r²SCAN run on SrCaGa2 in Amm2 (remark: doubtful: it includes the strain energy of another functional's geometry) finished: formation enthalpy = -0.5 eV atom⁻¹
PBEsol run on Cd4MgS3Se2 in R3m finished: formation enthalpy = -0.8 eV atom⁻¹
HSE06 run on MoRh2 intermetallic in Pnma (remark: doubtful: it includes the strain energy of another functional's geometry) finished: formation enthalpy = -0.3 eV atom⁻¹
rSCAN run on Pd3Cu5 in Cmmm (remark: doubtful: it includes the strain energy of another functional's geometry) finished: formation enthalpy = -0.1 eV atom⁻¹
PBEsol run on MoRb2Cl4Br2 in I4/mmm finished: formation enthalpy = -1.4 eV atom⁻¹
HSE06 run on AuAsTe in C2/m (remark: doubtful: it includes the strain energy of another functional's geometry) finished: formation enthalpy = 0.0 eV atom⁻¹
WC run on Hf4Zr3Ti3Cu2 intermetallic in R-3m (remark: doubtful: it includes the strain energy of another functional's geometry) finished: formation enthalpy = 0.1 eV atom⁻¹
r²SCAN run on RbCrI3 in C2/m finished: formation enthalpy = -1.2 eV atom⁻¹